DFT results

compound	space group	system	functional	remark	result
bare Cu(100)	-	ordered monolayer of the thiol C8H18S (R-SH → RS* + ½ H2, R = octyl), 4.51 molecules per nm², 2 per cell	rev-vdW-DF2	this kind of calculation missed its lab check; without the metal adatoms that real thiolates bind; such changes were mostly too negative	overlayer-induced change in work function ΔW -1.92 eV
In/Ta co-substituted anatase TiO2 with 2 In and 2 Ta on the Ti sublattice per 8 f.u.	-	lowest arrangement found, stress-free, space group P-1, the ideal anatase cell's axes a ≤ b, single domain at 0 K and fixed strain	GGA-PBEsol	the same calculation in r2SCAN+rVV10 missed its lab check	orientationally averaged static dielectric constant 35.8; total (electronic + ionic) dielectric constant along a 37.4; static εr along b 51.8; static k value in the c direction 18.2
single Ca interstitial in bond-switching amorphous SiO2 of ordinary density	-	Fermi level at mid-gap	DD-PBE0 on r2SCAN geometries	not checked against measurements; the glass is a bond-switching model	q of the most stable charge state 2 e
gaseous N2F4⁺	-	doublet, cation of: tetrafluorohydrazine	ωB97X-D3(BJ)	-	per-atom F Hirshfeld charge 0.12 e; per-atom N Hirshfeld charge 0.25 e; Hirshfeld spin on each F 0.09; Hirshfeld spin on each N 0.32
inward O diffusion at Rh(110)	-	1.6 O atoms/nm², from its most stable site on the surface to that up to 2.15 Å deep	RPBE on rescaled rev-vdW-DF2 geometries	-	overall activation barrier Ea (not ZPE-corrected) 3.75 eV
gaseous SiCl3(OCH2CF3)	-	name: trichloro(2,2,2-trifluoroethoxy)silane	r2SCAN-D4//ωB97X-D3(BJ)	not checked against measurements	VIE 11.03 eV; adiabatic ionization energy 10.55 eV; EA_adiab 0.87 eV; anion vertical detachment energy 2.95 eV
methylated amorphous SiO2 (a model of SiOCH), with 2.8 Si-CH3 and 1.4 OH per nm²	-	reaction Si(OH)(OtBu)3 → C12H27O4Si* + H* (by O-H scission, opening one of the surface's Si-O bonds; Si(OH)(OtBu)3 = tris(tert-butoxy)(hydroxy)silane), 1.45 nm² cell	HSE06-D3(BJ)//r2SCAN+rVV10	not checked against measurements; one patch of a glass that a learned potential made; the slab may have a lower form	reaction energy from the separated reactants to the adsorbed products, with the surface annealed -1.87 eV
gas-phase silylation Ir(EtCp)(chd) + SiH4 → Ir(SiH3)(chd) + EtCpH	-	EtCpH: 1-ethylcyclopentadiene, chd: 1,3-cyclohexadiene	ωB97M-V//ωB97X-D3(BJ)	not checked against measurements; the saddle lies below the separated products; part of the path wasn't followed, so the barrier may be higher	enthalpy of activation at 298 K (singlet pathway, from separated reactants) 103.4 kJ/mol
AlCu	C2/m	0.2 at.% excess Al, cell with β = 125°	RPBE + transition-state theory with r2SCAN vibrations	the same calculation in r2SCAN missed its lab check on diffusion in compounds; leaves out a mechanism that could be faster; a lower path may exist	Arrhenius activation energy of the c-axis mass-transport diffusion coefficient of Cu (not the tracer coefficient) at 300 °C 1.21 eV; log10 D_Cu (cm²/s) at 100 °C, ∥ c, net transport, not tracer -19.4; log10 D_Cu (cm²/s) at 300 °C, ∥ c, net transport, not tracer -13.6; log10 D_Cu (cm²/s) at 400 °C, ∥ c, net transport, not tracer -12.0
Mo(321) slab with a CHC adsorbate layer	-	1.11 nm² cell	rev-vdW-DF2	-	work function at a coverage of 0.9 per nm² 4.43 eV; mean Bader charge per adsorbate at 0.9 per nm² -1.43 e; work function at a coverage of 2.7 per nm² 4.40 eV; mean Bader charge per adsorbate at 2.7 per nm² -1.43 e; work function at a coverage of 3.6 per nm² 4.42 eV; mean Bader charge per adsorbate at 3.6 per nm² -1.41 e
H-transfer step from adsorbed CHCOH to the Ru(10-15) surface, CHCOH* → CCOH* + H*	-	-	rev-vdW-DF2	not checked against measurements	ΔrE for separately adsorbed species -0.48 eV
extra Bi atom in organosilicate glass (SiCOH) with CH2 as a quarter of its bridges	-	charge -1, Fermi level at mid-gap, mean over cells' lowest sites	r2SCAN+rVV10 on r2SCAN geometries	not checked against measurements; the glass is a bond-switching model	E_sol (ref. bulk Bi) 3.58 eV; E_sol vs. isolated Bi atom 1.03 eV
non-crystalline SiCN hydrogenated to 39 at.% H (cell formula Si36N22C28H54)	-	reaction Si-N + HBr → Si-Br + H-N of one molecule with one Si-N bond, at one 1.77 Å bond picked as typical, with the attacked Si bonded to 1 N and 3 C, and the leaving N to 3 Si at angles of 113° and 119° to the bond	PBE0-D3(BJ) on r2SCAN+rVV10 geometries	the glass is a bond-switching model	computed Eg(Γ) before the molecule arrives 5.49 eV; computed Γ-point band gap of the product supercell 5.15 eV
O interstitial in amorphous InGaZnO4	-	at a site where it rests at charge 0 as a peroxide ion, with O bonded to Ga at 1.95 Å, In at 2.29 Å, and O bonded to Ga at 1.90 Å, Zn at 1.97 Å	HISS	a learned potential made the glass; not checked against measurements, and a related check on crystals missed; a single hole may be bound too weakly; one site in one model	effective correlation energy U -1.29 eV
(001) face of bare monoclinic HfO2	-	ordered monolayer of the amine C10H6F17N (R-NH2 → RNH2*, R = 1H,1H,2H,2H-perfluorodecyl)	BEEF-vdW on rev-vdW-DF2 geometries	this kind of calculation missed its lab check; at one density or more, includes a rearrangement of the surface	surface coverage that minimizes the energy per molecule (out of 1.9, 2.53 and 3.79) 2.53 molecules/nm²
one Cr atom on free-standing monolayer 1H-WS2 with a vacancy of one W and three of its S neighbours (cut from the upper face)	-	-	r2SCAN+rVV10	this method missed its lab check	binding energy at the most stable site, relative to the free atom (positive = bound) 4.61 eV; energy of the transition state for crossing the sheet, with the free atom as zero -4.43 eV; energy of the Cr atom at its global minimum site, bulk Cr as reference -0.87 eV; transition-state energy for passing through the sheet, relative to bulk Cr -0.69 eV; energy at the global minimum site vs. adatom on the pristine sheet -3.57 eV; ΔETS for passing through the sheet (ref. adatom on pristine sheet) -3.39 eV